Simulation summary

Calculations on CsSi (space group I41/acd) with PBE yield an electron effective mass of 0.49 mₑ.
With PBE+D3(BJ), we obtain for ScLuO₂Cl₂ (space group No. 99) an electron effective mass of 1.89 mₑ.